When NaTl-type LiZn (Fd-3m) is calculated with PBEsol, the N(E) within ~0.2 eV of EF is 0.304 states/eV per atom, the average band velocity magnitude at EF is 10.16 10⁵ m/s, the ħω_p (directional average) is 7.919 eV and the directionally averaged resistivity–mean free path product is 8.403 10⁻¹⁶ Ω m².